First-principles data

MACE-MPA-0+D3(BJ) (machine-learned potential) gives BYNO (P4/mmm, No. 123) an energy of formation of -3.21 eV/atom.
PBE gives SrEuAl$_8$ (Cmmm, No. 65) an energy of formation of -0.26 eV/atom.
PBE+D3(BJ) gives CuSbTe2 (Pnma) an energy of formation of 0.01 eV/atom.
r²SCAN gives Pd4SiGe3 (I4mm) (remark: doubtful: it includes the strain energy of another functional's geometry) an energy of formation of -0.37 eV/atom.